Task: estimate the r2SCAN result for Ag2Zr(PO4)2 (P-3).
Answer: m*_DOS (electrons) 0.65 m0, conduction band effective density of states Nc at 300 K 1.3e+19 cm⁻³, gap to the next-higher conduction band 0.95 eV, hole effective mass 4.9 m0, density of states effective mass of holes 14 m0 and valence band effective density of states Nv at 300 K 1.3e+21 cm⁻³

Q: What does r2SCAN+rVV10 give for RbNaSiS3 (P-1)?
A: The ΔE_hull is 10 meV per atom, the cohesive energy is 3.91 eV per atom and the crystal density is 2.52 g cm⁻³.

Q: What does r2SCAN give for Zr2VAl (P4/mmm)?
A: The plasma energy is 3.23 eV, the √⟨v_F²⟩ is 3.59 ×10⁵ m/s, the resistivity–mean free path product (ρλ) is 18.7 ×10⁻¹⁶ Ω m², the lowest Drude plasma frequency is 2.59 eV, the highest plasma frequency ωp in any direction is 3.51 eV and the best-axis ρλ is 16.0 ×10⁻¹⁶ Ω m².

Q: What does r2SCAN give for LaPd5Sn2 (Immm)?
A: The DOS(EF) (with SOC) is 0.49 per eV per atom.